Computed values

| crystal | symmetry | case | method | net spin moment [Bohr magnetons per atom] |
|---|---|---|---|---|
| KCrF6 | R-3 | UUD spin structure | HSE06 hybrid DFT | 0.04 |
| SrMnNiGe2 | C2 | - | SOGGA | 0.64 |